HSE12s gives a neutral missing vanadium atom (Va_V) in CuVZn6 [P4/mmm, tetragonal] (32-atom host supercell) a density of states within about 0.4 eV of the Fermi level of 0.234 states/eV per atom, a spin polarisation near the Fermi level of -5.35 %, a net spin moment of the cell of 6.2 μB and a largest spin moment on one atom of 2.221 μB.